According to r²SCAN, half-Heusler TiIrSb (space group F-43m) has an energy of formation of -0.94 eV/atom. According to r2SCAN+rVV10, C₁₅H₁₈ClNO₄S (space group P2₁, No. 4) has an energy of formation of -0.28 eV/atom. At the r²SCAN level, Pt2AuGa (space group P4/mmm) shows an energy of formation of -0.39 eV/atom. At the r²SCAN level, CsRu(PO₄)₂ (space group P3̄, No. 147) shows an energy of formation of -2.00 eV/atom. At the r²SCAN level, LaRhIrAl₅ (space group Imm2, No. 44) shows an energy of formation of -0.85 eV/atom. According to r2SCAN+U, NaLi2Ni(CO3)(PO4) (space group P21) has an energy of formation of -2.15 eV/atom. According to r²SCAN, Cs₃AgCa₂F₉ (space group C2/m, No. 12) has an energy of formation of -3.16 eV/atom. At the r²SCAN level, RuRh5Pd2 (space group I4/mmm) shows an energy of formation of 0.04 eV/atom. At the r2SCAN+rVV10 level, CaSnCl₆ (space group C2/m, No. 12) shows an energy of formation of -1.77 eV/atom. At the r²SCAN level, Rb4Hf5O12 (space group P-3m1) shows an energy of formation of -3.19 eV/atom. At the r2SCAN+rVV10 level, PaI₂Br₂ (space group Cmmm, No. 65) shows an energy of formation of -1.35 eV/atom. According to r²SCAN, VO(PO₄) (vanadyl phosphate) (space group P2₁/c, No. 14) has an energy of formation of -2.43 eV/atom. As measured, VO(PO4) (phase not stated) has a formation enthalpy of -1658.5 kJ/mol (298 K).